PbSO3 in P21/m was studied in DFT-LDA, where its formation energy equals -1.69 eV atom⁻¹. As measured, PbSO3 (phase not stated) has a formation enthalpy of -669.9 kJ/mol (298 K). tetragonal Mg2ZrCu in I4/mmm, No. 139 was studied in HSE06 hybrid DFT, where its calculated Eg equals 0.00 eV. monoclinic CsTiSe2 in C2/c, No. 15 (-2% biaxial strain parallel to (100)) was studied in r2SCAN meta-GGA, where its calculated Eg equals 0.89 eV. triclinic C16H16N2Se4 in P-1, No. 2 was studied in r2SCAN+D3(BJ), where its volume equals 11.1 Å³ per atom. Within MS-B86bl, tetragonal MnAl (manganese aluminum) in P4/mmm, No. 123 (FM configuration) is found to have a density of states N(E) averaged over approximately EF ± 0.4 eV of 0.524 states/eV per atom, an electron spin polarization in an energy window around EF of -43.63 % and a largest local magnetic moment (spin contribution) of 2.585 μ_B. Measurements on MnAl (τ, P4/mmm) find an ordered moment of 1.94 μB (for Mn). Within HSE06 hybrid DFT, P2-sodium cobalt oxide (+1.5% shear, axes [1-100] and [0001]) is found to have a calculated min. direct gap of 4.156 eV, an E_strained − E_unstrained of 0.426 meV atom⁻¹ and a shear stress τ of 0.942 GPa. tetragonal PtZn8 in I4/mmm, No. 139 (at the lattice parameters of PtAu8) was studied in DFT-LDA, where its density of states N(E) averaged over approximately EF ± 0.2 eV equals 0.358 states/eV per atom. tetragonal Ta4V in I4/m, No. 87 was studied in r2SCAN meta-GGA, where its density equals 14.94 g/cm³, its ⟨dNN⟩ equals 2.753 Å, its cell length a equals 7.279 Å, its unit-cell edge length c equals 3.250 Å and its average distance from the V site to its 8 nearest neighbors equals 2.753 Å.